Simulation summary

[HSE06 hybrid DFT] Sr5Zn6 [Cmmm, #65], neutral zinc vacancy (VZn) (site 1 of 3), 33-atom cell: average DOS within approximately ±0.4 eV of the Fermi level = 0.711 states/eV per atom
[PET-MAD-S 1.6 (machine-learned potential)] Sr4GaBi [C2/c, #15], (0 1 0) facet, 14.7 Å film: γ_surf = 0.34 J/m^2
[DFT-LDA] InSbSTe2 [P1], neutral Sb-on-S antisite (6-fold site), 30-atom cell, from the pure elements (remark: doubtful: it includes the strain energy of another functional's geometry): ΔE_f = 1.23 eV
[DFT (PBEsol)] FeHgO [C2/m, #12]: volume = 15.8 Å³/atom
[r²SCAN+D4] MgCd5S6 [P3m1], neutral Cd vacancy (site 5 of 5), 48-atom cell: theoretical maximum bandgap in the neighbourhood of the Fermi energy = 1.836 eV, theoretical electronic gap between occupied and empty levels = 0.000 eV
[r2SCAN meta-GGA] ordered Hf0.25Ti0.75As0.5P0.5 [P3m1, #156], (11-20) facet, 8.9 Å film: nearest-neighbor distance averaged over all atoms = 2.427 angstrom, vertical distance between the film's topmost and bottommost nuclei = 7.582 angstrom, min. internuclear distance = 2.327 angstrom
[MS0] Ca2Au2Zn [P4/mbm], (100) surface, 7.3 Å film: E_vac − E_F = 2.75 eV
[r2SCAN meta-GGA] HoCuPb [P63mc, #186]: magnetic moment = 1.30 μ_B/atom
[DFT (PBEsol)] Sc3Ag4Ge2 [P31m, #157], neutral silver self-interstitial (Ag_i), 27-atom cell: average DOS within approximately ±0.4 eV of the Fermi level = 0.422 states/eV per atom
[HSE06 hybrid DFT] Cd5HgS4Te2 [P1, #1], neutral tellurium vacancy (VTe) (next to 3 Cd and 1 Hg), 24-atom cell, from the pure elements (remark: doubtful: it includes the strain energy of another functional's geometry): ΔE_f = 1.48 eV
[r²SCAN+D3(BJ)] InGa2Te2Se [Cm, #8], 2D slab, 1 layer: ionization energy = 5.27 eV
[N12] antifluorite Mg2Ge [Fm-3m], Co substituting for Mg, 1 in 32 (remark: doubtful: it includes the strain energy of another functional's geometry): substitutional energy = 1.32 eV
[DFT (PBEsol)] Hf4SnC2Bi [P-6m2, #187], aluminum substitutional on tin (AlSn), 1 in 4: average DOS within approximately ±0.4 eV of the Fermi level = 0.387 states/eV per atom
[SG4] W3CrB4 [Imm2, #44], (1 0 0) facet, 7.7 Å film (remark: doubtful: it includes the strain energy of another functional's geometry): γ_surf = 4.19 J/m^2
[MS-PBEl] K3NbSe2Te2 [Fmm2, #42], neutral niobium vacancy (VNb), 32-atom cell: net spin magnetisation per cell = 0.999 μB, maximum site-projected spin moment = 0.209 μB
[MS-B86bl] MoSi2 [Pnma, #62], rhenium substitutional on molybdenum (ReMo), 12.5% Re: average DOS within approximately ±0.4 eV of the Fermi level = 0.120 states/eV per atom